DFT results

Task: estimate the r2SCAN on HSE06 geometries result for C on B's site next to interstitial H in BN (F-43m) (charge -1, spin 1/2, about Cs symmetry, nucleus: B with 4 N at 1.54 to 1.57 Å, 2.43 Å from the atom with the most spin, mean of 2 alike) (remark: this charge is never the stable one).
Answer: ¹¹B quadrupolar coupling constant C_Q -0.15 MHz and ∫(ρ↑ − ρ↓) dV over the atom's Voronoi cell 0.021 electrons